Simulation summary

Li5Sc2TaO8 in C2 / HSE06 / calculated E_g^dir 5.44 eV / volumetric mass density 4.65 g cm⁻³
hafnium molybdate in I-4m2, #119 / HSE06 / calculated E_g^dir 3.93 eV
vanadium dioxide fluoride in Cc, #9 / HSE06 / calculated E_g^dir 3.04 eV
GeTe3I2 in R-3m, #166 / HSE06 / calculated E_g^dir 1.21 eV
Li2CuFeF6 in P1 / r2SCAN+U / calculated E_g^dir 0.38 eV
HgCaCl4 in P4/nbm, #125 / r2SCAN+rVV10 / calculated E_g^dir 3.26 eV
caesium dithionate in P63mc, #186 / HSE06 / calculated E_g^dir 6.96 eV
HgBaO2 in P6322, #182 / HSE06 / calculated E_g^dir 3.89 eV
HgGeSe3 in C2221, #20 / HSE06 / calculated E_g^dir 1.68 eV
Li3N in P6/mmm / LDA / calculated E_g^dir 1.56 eV
CuScCl4 in I41/a / HSE06 / calculated E_g^dir 2.78 eV
BeH2 in I-42d / HSE06 / calculated E_g^dir 7.09 eV